We ran r²SCAN+rVV10 on the reaction Mo(NtBu)2(NMe2)2 → Mo(NtBu)2(NMe2)* + NMe2* (Mo(NtBu)2(NMe2)2 = bis(tert-butylimido)bis(dimethylamido)molybdenum) at a full inhibitor layer of ethanol (bound by EtOH → C2H5O* + ½ H2; 6.7 per nm²), less one molecule per cell, on pristine W(110) (cell footprint 1.48 nm²) (remark: its electronic state is in doubt; the reference layer relaxed to a lower form) and found that its atoms-in-molecules (AIM) charge of the reacting W atom at the transition state is 0.68 e, its atoms-in-molecules (AIM) charge of the reacting Mo atom at the transition state is 2.01 e and its atoms-in-molecules (AIM) charge of the reacting N atom at the transition state is -1.15 e.